Calculated properties

cubic RbPbI3 [Pm-3m], cell parameters taken from CsPbI3 by AM05 => hole conductivity effective mass (directional harmonic mean) 0.137 m0
Ag2Na2Cl3Br [Pmm2] by PBE+D3 => hole conductivity effective mass (directional harmonic mean) 2.343 m0
WMoS2Se2 [Pm], (001) in-plane biaxial strain of -3% by PBE+D3(BJ) => hole conductivity effective mass (directional harmonic mean) 0.963 m0, energy difference ΔE with respect to the unstrained lattice 28.73 meV atom⁻¹, mean in-plane stress σ_∥ (positive = tensile) -8.593 GPa
ordered ZnSe0.5Te0.5 [P3m1] by PBEsol+U => hole conductivity effective mass (directional harmonic mean) 0.272 m0, polycrystalline shear modulus in the Voigt-Reuss-Hill approximation 25.69 GPa, VRH-averaged elastic modulus E 66.85 GPa, c11 92.11 GPa, c12 41.06 GPa